AM05 predicts that the neutral point defect v_N (site 2 of 4) in AlInN6Sc4 [Cmmm] (24-atom supercell, elemental reference states) (remark: doubtful: it includes the strain energy of another functional's geometry) has a ΔE_f of 2.03 eV. r²SCAN+rVV10 gives the neutral point defect v_Ti (site 1 of 3) in CN2Ti3 [P-3m1] (48-atom supercell, elemental reference states) (remark: doubtful: it includes the strain energy of another functional's geometry) a ΔE_f of 3.60 eV. PET-MAD-S 1.6 (machine-learned potential) predicts that a neutral Pt vacancy in PtCuAl3 [P3m1] (30-atom cell, from the pure elements) has a ΔE_f of 3.62 eV. PBEsol predicts that the neutral point defect v_O (site 5 of 5) in NbO5Ta [Pm] (28-atom supercell, elemental reference states) has a ΔE_f of 5.98 eV. r²SCAN gives the neutral point defect v_Se in ordered MoS1.75Se0.25 [P3m1] (48-atom supercell, elemental reference states) (remark: doubtful: it includes the strain energy of another functional's geometry) a ΔE_f of 2.31 eV. LDA gives a neutral Sn vacancy (6-fold site) in Sn4As3 [R-3m] (28-atom cell, Sn-rich) (remark: doubtful: it includes the strain energy of another functional's geometry) a ΔE_f of 1.16 eV. PBEsol predicts that the neutral point defect v_Ta in MoS4Ta [P-6m2] (24-atom supercell, elemental reference states) (remark: doubtful: it includes the strain energy of another functional's geometry) has a ΔE_f of 5.65 eV. PBE gives the neutral point defect v_Pd in Ge2Pd2Sr [I4/mmm] (25-atom supercell, elemental reference states) a ΔE_f of 1.49 eV. PBEsol+D3(BJ) predicts that the neutral point defect Bi_S in BiCl2CuS [Cmcm] (30-atom supercell, elemental reference states) (remark: doubtful: it includes the strain energy of another functional's geometry) has a ΔE_f of 1.95 eV. r²SCAN predicts that the neutral point defect v_F in potassium fluorotitanate (K2TiF6) [P-3m1] (27-atom supercell, elemental reference states) (remark: doubtful: it includes the strain energy of another functional's geometry) has a ΔE_f of 5.43 eV. PBEsol gives a neutral O vacancy in delafossite CuInO2 [R-3m] (28-atom cell, from the pure elements) a ΔE_f of 3.78 eV. WC predicts that the neutral point defect v_P (site 3 of 4) in Al3As2In3P4 [Cm] (36-atom supercell, elemental reference states) (remark: doubtful: it includes the strain energy of another functional's geometry) has a ΔE_f of 2.51 eV. PBEsol predicts that the neutral point defect v_F (site 4 of 4) in ordered Mg0.75Cd0.25F2 [P2/m] (24-atom supercell, elemental reference states) has a ΔE_f of 6.28 eV. PBE predicts that the neutral point defect v_Sn (site 3 of 3) in HfO8Sn3 [Pmmm] (24-atom supercell, elemental reference states) (remark: doubtful: it includes the strain energy of another functional's geometry) has a ΔE_f of 11.48 eV. PBEsol predicts that the neutral point defect v_C in CGe2Si3 [I-4m2] (30-atom supercell, elemental reference states) has a ΔE_f of -0.57 eV. PBEsol gives the neutral point defect v_Co in CoNi2Si6 [Immm] (36-atom supercell, elemental reference states) a ΔE_f of 3.31 eV. r²SCAN gives the neutral point defect Mg_Ca (6-fold site) in AsBi3Ca2Mg4 [P3m1] (30-atom supercell, elemental reference states) a ΔE_f of 2.02 eV. MACE-MPA-0 (machine-learned potential) predicts that the neutral point defect v_O in a sheet of stannous oxide (SnO) (36-atom cell, O-rich growth conditions) has a ΔE_f of 2.87 eV. SevenNet-0 (machine-learned potential) predicts that the neutral point defect S_i in Ge3S2Se2Sn [Pm] (32-atom supercell, elemental reference states) (remark: doubtful: it includes the strain energy of another functional's geometry) has a ΔE_f of 0.80 eV. PET-OMat-S (machine-learned potential) predicts that the neutral point defect v_Co in B20 cobalt monosilicide [P213] (32-atom cell, Co-rich growth conditions) has a ΔE_f of 1.51 eV. PET-OMat-S (machine-learned potential) predicts that the neutral point defect H_i in boron nitride (BN) [Fmm2] (24-atom cell, B-rich growth conditions) (remark: doubtful: it includes the strain energy of another functional's geometry) has a ΔE_f of 2.08 eV. SCAN predicts that the neutral point defect v_Si (site 1 of 2) in ordered Ge0.5Si2.5N4 [I-4] (28-atom supercell, elemental reference states) (remark: doubtful: it includes the strain energy of another functional's geometry) has a ΔE_f of 10.27 eV. TPSS predicts that the neutral point defect Cu_i in ordered Ge0.2Si0.8 [Cm] (30-atom cell, Si-rich growth conditions) (remark: doubtful: it includes the strain energy of another functional's geometry) has a ΔE_f of 1.58 eV. MACE-MPA-0 (machine-learned potential) gives the neutral point defect H_i in Ge3N8SiSn2 [Pm] (28-atom supercell, elemental reference states) a ΔE_f of -0.34 eV. PBEsol gives the neutral point defect Se_S (site 2 of 3) in ordered ZnS0.6Se0.4 [Cm] (30-atom supercell, elemental reference states) a ΔE_f of 0.30 eV. PBEsol gives a neutral Fe vacancy in FeSbO4 [Cmmm] (24-atom cell, from the pure elements) (remark: doubtful) a ΔE_f of 4.72 eV. r²SCAN predicts that the neutral point defect v_Li in AgBaGeLiSe4 [I-4] (32-atom supercell, elemental reference states) has a ΔE_f of 2.56 eV. r²SCAN predicts that the neutral point defect As_Co in skutterudite cobalt triarsenide [Im-3] (32-atom cell, Co-rich growth conditions) (remark: doubtful: it includes the strain energy of another functional's geometry) has a ΔE_f of 3.56 eV. PBE gives the neutral point defect Si_Ti in titanium monosilicide (TiSi) [Cmmm] (32-atom cell, Ti-rich growth conditions) a ΔE_f of 2.29 eV. PBEsol gives the neutral point defect v_Ag in AIS (AgInS2) [Fdd2] (in-plane strain: -1% biaxial, plane: (110), cell size: 32 atoms, μ_i = μ_i(pure element)) a ΔE_f of 1.00 eV. r²SCAN gives the neutral point defect v_Te (site 2 of 4) in MoS4Te4W3 [P3m1] (36-atom supercell, elemental reference states) (remark: doubtful: it includes the strain energy of another functional's geometry) a ΔE_f of 1.50 eV. SevenNet-l3i5+D3(BJ) (machine-learned potential) gives the neutral point defect v_Sc (site 1 of 2) in GaLaO6Sc2 [R3] (40-atom supercell, elemental reference states) a ΔE_f of 11.52 eV.